Task: estimate the RPBE//r²SCAN+rVV10 result for the reaction 1/2 S2(g) → S(surface) on Si(100)-p(2×2) + 1.7 S/nm², adsorbed on the bare buckled-dimer surface (periodic surface cell, 1.18 nm² in area) (remark: r2SCAN+rVV10 missed its lab check on metals).
Answer: mean reaction energy between zero coverage and this coverage -2.04 eV and mean energy change of the reaction on going from 0.8 nm⁻² to this coverage -2.03 eV

Task: estimate the RPBE//r²SCAN+rVV10 result for the reaction 1/2 H2(g) → H(surface) on initially bare 4H-SiC(11-20), after adsorbing 29.8 H per nm² (1.07 nm² cell) (remark: r2SCAN+rVV10 missed its lab check on metals; a rebuilt layer, which a real surface needn't reach).
Answer: mean reaction energy between zero coverage and this coverage -0.54 eV and mean energy change of the reaction on going from 22.4 nm⁻² to this coverage -0.15 eV